{"compound": "wurtzite aluminum nitride", "system": "Cr_Al, charge +2, spin 1/2, about Cs symmetry, nucleus: Al with 4 N at 1.87 to 1.98 Å, 3.12 Å from the atom with the most spin", "method": "HSE06", "²⁷Al CQ [MHz]": 9.32, "EFG asymmetry parameter η": 0.20, "spin-up minus spin-down electron count in the atom's Voronoi cell [electrons]": 0.001, "site-projected net spin of p character (PAW sphere) [electrons]": -0.001}